| compound | symmetry | case | method | remark | result |
|---|---|---|---|---|---|
| HfTaNbSe₆ | P3m1, trigonal | - | revPBE | - | density of states within about 0.2 eV of the Fermi level 0.488 states/eV per atom |
| Ba₂BiNbO₆ | P4/mmm, tetragonal | pressurized to 6 GPa | PBE | doubtful | density of states within about 0.2 eV of the Fermi level 0.138 states/eV per atom |
| Y₆PbSn | P4/mmm, tetragonal | - | PBE+SOC | - | density of states within about 0.2 eV of the Fermi level 1.523 states/eV per atom |
| TiVSe2Te2 | - | sheet, +2% biaxial strain in its plane | PBE | - | density of states within about 0.2 eV of the Fermi level 0.512 states/eV per atom; spin polarisation near the Fermi level 58.68 %; largest spin moment on one atom 1.235 μB |
| SrTaNb2O6 | Amm2 | +0.8% uniaxial strain along [001] | PBE | - | density of states within about 0.2 eV of the Fermi level 0.299 states/eV per atom |
| RbBiO₃ | Pm-3m, cubic | -0.8% strain applied along the [110] axis | PBEsol | - | density of states within about 0.2 eV of the Fermi level 0.422 states/eV per atom; energy relative to the unstrained cell 0.504 meV/atom; uniaxial stress, positive in tension -1.259 GPa |
| KCuNbN₂ | P-4m2, tetragonal | +1.6% (100) biaxial strain | PBE | - | density of states within about 0.2 eV of the Fermi level 0.569 states/eV per atom; energy relative to the unstrained cell 2.676 meV/atom; mean in-plane stress, positive in tension 1.404 GPa |
| AuCuSn₂ | Pnnm, orthorhombic | biaxially strained by +3% in the (100) plane, cell otherwise fixed | PBE | - | density of states within about 0.2 eV of the Fermi level 0.359 states/eV per atom; energy relative to the unstrained cell 18.22 meV/atom; mean in-plane stress, positive in tension 4.341 GPa |
| Ge4SiC3 | P3m1 | - | PBE | - | density of states within about 0.2 eV of the Fermi level 0.173 states/eV per atom |
| tantalum(IV) telluride | - | 2D slab | r2SCAN | - | density of states within about 0.2 eV of the Fermi level 0.690 states/eV per atom; mean in-plane Young's modulus of the sheet 60.25 N/m |
| PtPd₂NiSi₄ | Pm, monoclinic | +3% (001) biaxial strain | PBE | - | density of states within about 0.2 eV of the Fermi level 0.254 states/eV per atom |
| W₆PtAl | Pm-3, cubic | +1.5% (001) biaxial strain | PW91 | - | density of states within about 0.2 eV of the Fermi level 0.454 states/eV per atom |
| In₄PAsSb₂ | Cm, monoclinic | biaxially strained by +3% in the (001) plane, cell otherwise fixed | PBEsol | doubtful | density of states within about 0.2 eV of the Fermi level 0.048 states/eV per atom |
| WReSeTe₃ | P3m1, trigonal | - | LDA | - | density of states within about 0.2 eV of the Fermi level 0.566 states/eV per atom |
| Ru₂Rh | P-3m1, trigonal | - | r2SCAN | - | density of states within about 0.2 eV of the Fermi level 0.946 states/eV per atom |
| Hf₅C₄N | R-3m, rhombohedral | +2.4% (0001) biaxial strain | PBEsol | - | density of states within about 0.2 eV of the Fermi level 0.151 states/eV per atom; mean in-plane stress, positive in tension 12.61 GPa |